Calculated properties

underdense amorphous InGaZnO4 of density 5.53 g/cm³, O atom (bonded to 1 In, 1 Ga and 2 Zn; 3.62 Å from the defect) at interstitial H (charge +1; as a hydroxyl; nearest metals In at 2.5 Å, Zn at 2.6 Å, In at 2.6 Å, Zn at 2.7 Å and Ga at 2.9 Å) by HSE06 on r²SCAN geometries (remark: such values missed their lab check; a learned potential made the glass; includes a lasting rearrangement of the glass) → quadrupole coupling C_Q of ¹⁷O -2.76 MHz